Calculated properties

We ran r2SCAN+rVV10 on a substrate-free ultrathin film of anatase-type TiO₂ (parent space group I41/amd, (101) orientation, 6 cation layers) (2×1 cell, bare, 2 In_Ti + 1 V_O per 39 Å² cell, dopants in the second cation layer) (remark: not checked against measurements) and found that its mean effective coordination number of In is 5.4, its mean bond length of In is 2.103 Å, its mean Bader charge of In is 1.99 e, its shortest distance from In to In is 3.10 Å, its shortest distance from In to O vacancy is 1.81 Å and its mean change in the bond vectors far from the dopants is 0.03 Å.